Computed values

Q: What does r2SCAN meta-GGA give for FeSi3 (space group P21/m)?
A: The net magnetic moment μ is 0.00 μB/atom.

Q: What does r2SCAN meta-GGA give for MnNi2Al3 (space group Cmmm) (remark: the magnetic order is undecided)?
A: The maximum local moment m_max is 3.07 Bohr magnetons, the magnetization is 0.53 T, the magnitude of the spin polarization at the Fermi level is 28 % and the energy change from FM to the most stable non-FM ordering is 1 meV per magnetic atom.

Q: What does r2SCAN meta-GGA give for CaTaN2 (space group R-3m)?
A: The ρ is 8.59 g/cm3, the energy relative to the most stable decomposition products is 20 meV per atom and the electronic DOS g(EF) is 0.31 per eV per atom.

Task: estimate the r2SCAN meta-GGA result for Li3CaPt2SnBi (space group P-4m2).
Answer: E_form -0.67 eV/atom

Q: What does r2SCAN meta-GGA give for the (001) face of VW2Si6 (space group I4/mmm)?
A: The γ_surf is 2.48 J m-2.

Q: What does HSE06 hybrid DFT give for Cs4ZnGa2SnTe8 (space group P2)?
A: The theoretical VBM–CBM gap is 1.99 eV.

Q: What does r2SCAN meta-GGA give for NiGaGe (space group F-43m) (spin-orbit: if heavy)?
A: The r2SCAN square-wire resistivity ρ (w = 8 nm, T = 300 K, any SOC correction included) is 17.8 μΩ-cm.

Task: estimate the r2SCAN meta-GGA result for Ba6ThO8 (space group Fm-3m).
Answer: net magnetic moment μ 0.00 μB/atom

Q: What does HSE06 hybrid DFT give for Sr2RuC18H18Br2Cl4 (space group P-1)?
A: The theoretical VBM–CBM gap is 2.44 eV.

Q: What does r2SCAN meta-GGA give for Ni3Sb (space group I4/mmm)?
A: The ρ is 9.81 g/cm3, the cohesion energy is 4.20 eV/atom and the electronic DOS g(EF) is 0.355 per eV per atom.

Q: What does r2SCAN meta-GGA give for Au3Si4P4H (space group R3m)?
A: The E_form is -0.18 eV/atom.

Task: estimate the r²SCAN+rVV10 result for Rb2Tl2PdSn2Te9 (space group Fmmm).
Answer: modulus of rigidity (G) 14 GPa and Young's modulus of elasticity 35 GPa

Task: estimate the r²SCAN+U result for SmVO4 (space group P21/c) (temperature: 600).
Answer: lattice thermal conductivity along the c axis at 600 K (BTE, r2SCAN+U) 1.65 W m-1 K-1

Q: What does r²SCAN+U give for Ni(BrO3)2 (space group Pa-3)?
A: The theoretical min. direct gap is 4.15 eV.

Q: What does HSE06 with spin-orbit coupling where it matters, averaged at 300 K, over all directions give for LiTaO2 (space group R3m)?
A: The average effective mass of holes with the HSE06 hybrid functional is 0.68 m_0.

Task: estimate the r2SCAN meta-GGA result for the (310) face of Pt3Pb2Sb (space group Cmcm).
Answer: work function φ 4.20 eV